| formula | symmetry | case | method | result |
|---|---|---|---|---|
| Cd2SnSiAs4 | I-4 | - | HSE06 | calculated direct band gap 0.92 eV; calculated band gap in the presence of spin-orbit coupling 0.84 eV |
| monoclinic Ni₃(AsO₄)₂ | P2₁/c, #14 | neutral vacancy on the oxygen sublattice (VO), under oxygen-rich conditions | r2SCAN+U | ΔE_f 2.70 eV |
| tetragonal BiIn₄Te₃ | I4/mmm, #139 | oxygen in an interstitial position (Oᵢ) | r2SCAN+rVV10 | binding energy of a single interstitial O atom 1.35 eV; change in cell volume induced by one extra oxygen atom 12.5 Å3; change in total cell magnetisation on addition of one oxygen atom 0.00 μB |
| ZnSc2S4 | Fd-3m | - | r2SCAN | ε_elec from r2SCAN 6.79 |
| orthorhombic GdScO₃ | - | - | HSE06 | calculated E_g 6.22 eV |
| orthorhombic YVO₃ | - | - | r2SCAN+rVV10 | elongation of the equilibrium crystal shape 1.02; ECS flatness 1.05; area-weighted mean surface energy from the Wulff construction 1.77 J/m^2; energy of formation of a 5 nm nanocrystal -3.208 eV/atom; ECS sphericity 0.94 |
| rhombohedral CaCN₂ | R3̄m, #166 | - | r2SCAN | hole polaron level above the VBM 0.86 eV; hole self-trapping energy 0.166 eV |
| orthorhombic LiTeBr₄ (011) surface | Cccm, #66 | - | r2SCAN+rVV10 | surface energy γ 0.14 J/m^2 |
| BaGeSi3O9 | P-6c2 | - | r2SCAN+rVV10 | total magnetic moment per atom 0.00 μB/atom |
| rhombohedral Ti₂AsTe₂ | R3̄m, #166 | - | optB86b-vdW | formation energy -0.83 eV/atom |
| HfMoAl | Amm2 | - | r2SCAN | rigidity modulus 72 GPa; tensile modulus 187 GPa |
| rhombohedral CaPbTe₂ | R3̄m, #166 | - | r2SCAN+rVV10 | formation energy -1.18 eV/atom |